DFT results

We ran r2SCAN on orthorhombic Co-Cu-Al compound CoCu6Al (Pmmm) and found that its density of states N(E) averaged over approximately EF ± 0.4 eV is 0.352 states/eV per atom and its maximum local spin moment is 1.884 μ_B.